zircon-type ZrSiO4, Y–H complex (Y_Zr–H_i), lowest-energy configuration for each charge state by DFT-HSE06 (remark: the pair may not be bound; not checked against measurements) -> relaxation volume (charge state -2, electron reservoir at the VBM) 11.8 Å³, relaxation volume in charge state -2 with the Fermi level at the conduction band minimum 3.0 Å³, gradient of formation energy against tensile biaxial strain, (001) plane, charge -2, p-type limit (EF at VBM) -142 meV/%, strain derivative of the defect formation energy for uniaxial stress along [100] (tensile strain positive), charge state -2, EF at the VBM, minimum over defect orientations -95 meV/%, formation energy change per unit tensile strain under [100] uniaxial stress, highest value over orientations, q = -2, EF at the valence band maximum -42 meV/%
O vacancy with added H near the interface of monoclinic HfO2(001) on amorphous SiO2, within non-crystalline SiO2, 0.6 Å from interface no. 1 by DFT-r2SCAN (remark: one site in one model; its rebonding leaves an atom further out short of a bond; not checked against measurements) -> binding energy (positive if bound) relative to interstitial H 3.2 Å into the amorphous SiO2 (Fermi level at the CBM of monoclinic HfO2) 0.83 eV
SiI2 adsorbed on Si-terminated Mo3Si(110) precovered with 5.9 O per nm², 1.35 nm² cell by rev-vdW-DF2 (remark: the layer rearranges into a higher form than its reference, and a lower one may exist; an adsorbed state may be short-lived) -> q_Bader(ads) -0.11 e, work-function difference between the surface with and without the adsorbate -0.16 eV, highest-frequency harmonic mode of the adsorbate 422 cm-1
bare germanium (001) wafer surface, 2×1 reconstructed, reaction Si3H8(g) → Si3H7* + H* (dissociative adsorption) at neighbouring atoms of two dimers in one row (bare Ge and bare Ge), surface cell area 2.56 nm² by transition-state theory on rev-vdW-DF2//r2SCAN+rVV10 (remark: r2SCAN+rVV10 missed its lab check on barriers) -> log10(rate/s⁻¹) per free site from the gas at 1 Torr, 300 °C 0.6, log10(rate/s⁻¹) per free site from the gas at 1 Torr, 400 °C 0.5, log10(rate/s⁻¹) per free site from the gas at 1 Torr, 500 °C 0.4, log10 of the rate constant in s⁻¹ from the adsorbed state at 300 °C 9.1, log10 of the rate constant in s⁻¹ from the adsorbed state at 400 °C 9.6, log10 of the rate constant in s⁻¹ from the adsorbed state at 500 °C 10.0
H-covered Si(110) (one H on each first-layer Si) after incorporating 4.8 HCl units per nm² of surface, recoil ejection of H from the surface, H bonded to 1 surface Si atom and 0.81 Å lower than the highest atom, initial velocity along the outward normal, 1.25 nm² supercell, T = 0 K by DFT-r2SCAN (remark: on a coarse k-mesh that may miss the band edges) -> calculated band gap Eg of the slab prior to recoil 2.21 eV
the reaction Rh(C2H4)2(Cp)* → Rh(cyclo[CCHCHCHCH])(C2H4)2* + H* on Rh(211) precovered with 11.2 H per nm², 1.78 nm² cell by rev-vdW-DF2 (remark: this method missed its lab check on clean surfaces' barriers; the clean surface was searched harder than the layer; the clean surface's value is doubtful) -> transition-state energy relative to that on the clean surface, both referenced to the gas phase 0.97 eV
zinc blende SiC, interstitial Ni atom, q = +1, 1 unpaired spin, without phonon-carrier scattering by PBEsol (partly with r2SCAN force constants) + T-matrix and Boltzmann transport (remark: the same calculation in r2SCAN missed its lab check on dopants that give free carriers; the defect's scattering is probably a little low; leaves out scattering by the defect's spin or reorientation; may not be converged in the phonon mesh; sensitive to a small gap between the defect's levels) -> defect concentration for a 10% reduction in lattice thermal conductivity at 300 K 2.4e+18 cm^-3, defect concentration for a 50% reduction in lattice thermal conductivity at 300 K 5.2e+19 cm^-3
hexagonal La2O3, Ge–O complex (Ge_La–O_i), charge +2, spin 1/2, about C1 symmetry, nucleus: O with 1 Ge at 1.77 Å and 3 La at 2.64 to 2.65 Å, 2.71 Å from the atom with the most spin by DD-PBE0 on HSE06 geometries -> a_iso(¹⁷O) -3.05 MHz, ¹⁷O anisotropic hfi parameter (A∥ − a)/2 -3.77 MHz, ¹⁷O quadrupolar coupling constant CQ -6.09 MHz, Voronoi spin population of the atom 0.019 electrons
missing In atom near the Al2O3/InP(001) interface, In-terminated on the InP side, 9.4 Å into the InP from interface 2, the lower cation-terminated (001) face of InP against Al2O3, at a site bonded to 4 P by TASK (remark: one site in one model; the defect moves or rebonds away from this site; the same calculation in HSE06 missed its lab check) -> Fermi level position above the InP VBM where the stable charge state changes between +1 and -3 0.93 eV
orthorhombic (Pca2_1) ZrO2(001) ferroelectric capacitor with Mo(110) electrodes at zero bias, 8 cation planes thick, bcc Mo strained to fit the film, abrupt single-domain model, polarization counted from cubic fluorite, with 1 O added for each outermost cation at its top interface, polarized toward the top interface, at the interface that the polarization points toward by r2SCAN+rVV10 (remark: not checked against measurements) -> distance along the interface normal from the film's last cations to the 1st electrode layer 2.72 Å, interface-plane rumpling on the electrode side 0.53 Å, net Bader charge on the half of the electrode adjacent to the interface 6.96 e/nm², average Bader charge of the film's outermost O atoms -1.23 e, height of the film's outermost O atom relative to its last cation plane 1.34 Å
Zn4SeS3 (space group P-43m), Cu on Zn's site, an ordered alloy by r2SCAN with HSE06 band edges (remark: less sure for a partly filled d or f shell; the host's gap may be too narrow; this method missed its lab check) -> acceptor ionization energy (0/-1) 1.04 eV, acceptor level (0/-1) below Ec 2.00 eV
Ca,W-codoped polar orthorhombic HfO2 (Pca2₁) with 3.12% Ca and 3.12% W on the cation sites, fully relaxed, single Hf30CaWO64 SQS by DFT-r2SCAN (remark: not checked against measurements) -> tr(ε∞)/3 4.75
non-crystalline ZrO2, reaction Zr-O + HBr → Zr-Br + H-O of one molecule with one Zr-O bond, min. found across such bonds by r2SCAN on r2SCAN+rVV10 geometries (remark: barely checked against measurements; a learned potential made the glass; probably about 0.2 eV too low, to judge by coupled cluster on molecules; the search is unsure in glasses with a metal; the molecule may have easier ways to react) -> transition state energy ETS (referenced to the free gas and pristine glass) 1.71 eV
amorphous 1:2:1 indium-gallium-zinc oxide, O atom (bonded to 1 In, 1 Ga and 1 Zn; 3.12 Å from the defect) at an O vacancy (charge 0; the missing O was bonded to 1 In and 2 Ga; nearest metals Ga at 1.5 Å, Ga at 1.6 Å, In at 2.3 Å, Zn at 2.9 Å and Zn at 2.9 Å) by HSE06 on r2SCAN geometries (remark: such values missed their lab check; a learned potential made the glass; the sign means little, as η is near 1) -> C_Q (e²qQ/h) of ¹⁷O 3.84 MHz
α-GaN, F–S complex (F_N–S_N), charge +1, atom: F with 3 Ga at 1.92 to 2.41 Å, part of the defect by r2SCAN ΔSCF (remark: such values missed their lab check, which had only other elements) -> F 1s core-level binding energy shift relative to substitutional F on the N site in charge state +2 -1.38 eV, initial-state contribution to the F 1s core-level shift relative to substitutional F on the N site in charge state +2 -1.70 eV, core-hole screening contribution to the F 1s binding-energy shift with respect to substitutional F_N with charge +2 0.32 eV
amorphous In-Ga-O with In:Ga = 1:1, Ga atom (with a share of the trapped electrons; neighbours O at 1.90, 1.90 and 1.97 Å; nearest metal In at 2.71 Å; 1.44 Å from the defect) at an O vacancy with one H 2.1 Å away (charge -1; as H on metal; the missing O was bonded to 1 In and 2 Ga; the metals nearest to the vacant site are Ga at 1.4 Å, In at 1.7 Å, Ga at 2.5 Å, Ga at 3.4 Å and Ga at 3.4 Å) by DFT-r2SCAN (remark: not checked against measurements; a learned potential made the glass; the structure isn't a minimum in HSE06; metals trap two of the electrons, and in HSE06 such forms are almost never as stable as charge +1; without the cell's charged background, about 0.2 eV higher per unit of positive charge; with the core hole its sign may differ) -> ΔEB(Ga 1s, initial state) with respect to the pristine-film Ga average 0.04 eV, initial-state Ga 1s core-level shift (CLS) from the same atom's binding energy in the pristine structure 0.10 eV
gaseous Ir(CH3)3F3 by ωB97X-D3(BJ) -> dipole moment 3.97 D
SiO2/GaN (polar faces), Ga atom (bonded to 2 N at 2.14 to 2.17 Å with an angle of 96°; 2.3 Å from the defect's centre; 0.2 Å into the GaN from the interface at the Ga face (0001) of GaN) at an N vacancy (charge -1; 1.3 Å into the GaN from the interface at the Ga face (0001) of GaN) in a stack by HSE06 ΔSCF (remark: atoms' shifts narrowly missed their lab check; one small model of the interface; atoms move off their sites) -> EB(Ga 2p) − ⟨EB⟩(Ga 2p inside defect-free GaN) -1.32 eV
α-cristobalite SiO2(101) with 4.9 single silanols per nm², reaction Ta-O-H* + TiCl4 → Ta-O-TiCl3* + HCl (next cycle's ligand exchange; following O-H* + TaCl5 → O-TaCl4* + HCl and then O-TaCl4* + H2O → O-TaCl3(OH)* + HCl and then O-TaCl3(OH)* + H2O → O-TaCl2(OH)2* + HCl and then O-TaCl2(OH)2* + H2O → O-TaCl(OH)3* + HCl and then O-TaCl(OH)3* + H2O → O-Ta(OH)4* + HCl; the grafted Ta is bonded to one O and one OH of the surface), 1.63 nm² cell by HSE06-D3(BJ)//r2SCAN+rVV10 (remark: not checked against measurements) -> pre-reaction adsorption energy (negative = energetically favorable) -1.51 eV, net energy change from isolated reactants to isolated products -0.83 eV, reaction energy ΔE from non-interacting reactants to adsorbed products, desorption not included -0.81 eV, desorption energy of the gas-phase product -0.02 eV
2H-WSe2 (space group P63/mmc) with Te replacing 1% of the Se atoms (3.2×10²⁰ cm⁻³), neutral dopants periodically arranged in the layered bulk, cell fixed to the undoped r2SCAN+rVV10 one, spin-orbit interaction omitted by r2SCAN on r2SCAN+rVV10 geometries (remark: not checked against measurements) -> EV(doped) − EV(undoped) with the host cores aligned 0.000 eV, Bloch character retained by the valence band edge 100 %, projection of the VBM state onto Te 0.3 %, host-core-aligned shift of the conduction band minimum (CBM) with doping -0.007 eV, spectral weight retained by the conduction band edge 99 %, proportion of the CBM wavefunction residing on Te 0.5 %
Al (space group Fm-3m), randomly placed Ta atoms on Al sites, 5.8 per 100 lattice sites by DFT-PBEsol -> theoretical density 3.68 g/cm^3, volume change relative to the perfect crystal with the same number of lattice sites (uncertainty at least 0.5 percentage points) -0.3 %
AlN with dual cation substitution by Ca (16.7%) and Zr (16.7%) in the layered-hexagonal (h-BN-type) phase, layers held planar, in-plane cell vectors of the wurtzite phase's (0001) plane scaled by +2% biaxial strain, one special quasi-random Al32Ca8Zr8N48 cell by DFT-r2SCAN (remark: not checked against measurements) -> energy referenced to the wurtzite film 207.7 meV per formula unit
P substituting for Co at the coincidence interface of Si-terminated CoSi2(111) with N-terminated wurtzite AlN(000-1), substitutional at the most loosely packed Co site, 1.10 nm² per solute, 9:13 supercell matching, rotation 13.9°, in-plane strain in AlN of 0.7% and 0.7% by DFT-r2SCAN (remark: not checked against measurements; an idealized interface, with no sites tried inside the AlN) -> energy of the segregated solute minus that of the solute on a substitutional site in bulk CoSi2 -0.05 eV
adsorbate-free wurtzite-structure ZnO(10-10), ordered monolayer of the phosphonic acid C11H26NO3P (R-PO(OH)2 → RPO3H* + H*, R = 11-aminoundecyl, H* on a surface anion), 3.98 molecules/nm², 2 per cell by optB88-vdW on rev-vdW-DF2 geometries (remark: this kind of calculation missed its lab check; such changes were mostly too negative; a proton has passed between the heads, so the equation gives their average form) -> change in work function after coating, taken as the vacuum-level step with band bending neglected -0.86 eV